Computed values

## LaYIrGa (Amm2, No. 38)
DFT-r2SCAN results
a: 4.390 Å
b lattice parameter: 4.292 Å
c: 10.29 Å
theoretical density: 8.387 g cm⁻³
mean nearest-neighbor separation: 2.745 Å
shortest interatomic contact: 2.604 Å

## TiSi3C4 (Cm), (010) surface, 7.8 Å film
DFT-PBEsol results
CBM depth below vacuum: 3.85 eV

## ZrSnSSe₃ (Pm, No. 6), 2D sheet, 2-layer
r²SCAN+D3(BJ) results
remark: doubtful
CBM depth below vacuum: 5.36 eV

## MoRu2Si (P4/mmm), (110) surface, 6.0 Å film
DFT-r2SCAN results
work function Φ: 4.70 eV

## PH₄Br (P4/nmm, No. 129)
rVV10 results
direction-averaged hole mass mh (harmonic mean): 1.902 m_e

## In₃Ga₃Al₂Sb₈ (Cm, No. 8), Si_Ga defect (site 1 of 3), 1-in-9 replacement
SCAN+rVV10 results
remark: doubtful: it includes the strain energy of another functional's geometry
substitutional energy: 1.21 eV

## LaRhAl₂ (Cmcm, No. 63), (001) face, 10.9 Å thick layer
DFT-PBEsol results
DOS near EF (about ±0.2 eV): 0.648 states/eV per atom

## RbTlI₂ (R3̄m, No. 166), (101̄0) face, 8.7 Å thick layer
DFT-HSE06 results
VBM depth below vacuum: 5.62 eV

## BaRhIrSn₂ (P4/nmm, No. 129), neutral Ir_Rh defect, 30-atom host supercell, chemical potentials taken from the elemental phases
r²SCAN+SOC results
remark: doubtful: it includes the strain energy of another functional's geometry
formation energy E_f: 0.49 eV

## PtPd14Bi (Amm2), neutral Pt-on-Pd antisite (site 7 of 7), 32-atom cell
r²SCAN+rVV10+SOC results
DOS near EF (about ±0.4 eV): 1.399 states/eV per atom

## tetragonal zircon BiVO4 (I41/amd), (100) surface, 3.7 Å film
DFT (LDA) results
remark: doubtful: it includes the strain energy of another functional's geometry
surface formation energy: 0.64 J/m^2

## BaPt₂AsSb (P2₁/m, No. 11), (010) face, 9.3 Å thick layer
r²SCAN+rVV10 results
remark: doubtful: it includes the strain energy of another functional's geometry
surface formation energy: 0.89 J/m^2

## SrPt₂GaAl (I4̄m2, No. 119), (100) face, 4.2 Å thick layer
WC results
remark: doubtful: it includes the strain energy of another functional's geometry
surface formation energy: 1.28 J/m^2

## In₂Ga₂NSb₃ (C2, No. 5), S_N defect, 1-in-4 replacement
DFT-HSE06 results
computed gap between the highest occupied and lowest unoccupied levels: 0.000 eV

## Sn2GeSi9 (P3m1)
DFT-r2SCAN results
a: 3.967 Å
c: 19.81 Å

## Li2TlMnBr6 (P-1), (100) surface, 10.4 Å film
HSEsol results
remark: doubtful: the cells may differ in a second way, such as a distortion that only some of them made, so their differences needn't come from the stated change
computed band gap: 1.15 eV